ferroelectric LiNbO3 in R3c
functional: PBE0
energy of formation: -2.68 eV/atom
expt.: formation enthalpy -1338 kJ/mol, or -2.774 eV/atom